DFT results

| Crystal | Symmetry | Case | Theory | Remark | Density of states within about 0.2 eV of the Fermi energy [states/eV per atom] |
|---|---|---|---|---|---|
| MnP-type NiSi | Pnma | +0.8% biaxial strain in the (001) plane | DFT (LDA) | doubtful: the k-mesh, or the interpolation on it, may be too coarse | 0.250 |
| CuIn4 | C2/m | - | PBE+SOC | - | 0.445 |
| GeIn2S2Te2 | Imm2, No. 44 | - | DFT (PBE) | - | 0.233 |
| Sn2Ge2C | Cm | - | DFT (r2SCAN) | doubtful | 0.060 |